First-principles data

Sr3Mg5AlSb6 (space group P31m), middle pair by GGA-PBEsol -> unit-cell parameter a 8.164 Å, c 15.23 Å, minimum distance between the two aluminum atoms 4.714 Å
monoclinic PtS₂Se₂Sn (space group C2/m), ultrathin sheet, 2 layers by rev-vdW-DF2 -> E_vac − E_VBM 5.98 eV
monoclinic MoS₈Ta₂W (space group Cm) by PBE+D3(BJ) -> ΔHf -1.07 eV atom⁻¹
hexagonal MoN (molybdenum mononitride) (space group P6₃/mmc), (112̄0) facet, 4.2 Å film by r²SCAN -> surface formation energy 2.56 J/m2
hexagonal AsCl₂CsSr₂ (space group P6̄m2), neutral Sr-on-Cs antisite defect (SrCs), 24-atom cell by GGA-PBEsol -> average outward breathing displacement of the defect's nearest neighbours -0.360 Å, maximum host-atom displacement 0.365 Å
cubic ClF₃Li₄ (space group Pm3̄m) by GGA-PBEsol -> frequency of the highest optical mode at Γ in the computed cell 621.7 1/cm
trigonal AlAsGaSb (space group P3m1), (112̄0) facet, 4.2 Å film by HSE -> calculated electronic band gap 2.28 eV
orthorhombic AsNb₂P (space group Imm2), (010) facet, 8.5 Å film by WC -> WF 4.37 eV